Calculated properties

Task: estimate the DFT (PBEsol) result for Hf6MnZn5 (Immm, no. 71).
Answer: elastic Debye temperature 281.2 K

Q: What does SCAN give for a sheet of SrO4Cl2?
A: The theoretical widest gap near the Fermi level is 3.374 eV and the theoretical gap between filled and empty levels is 3.374 eV.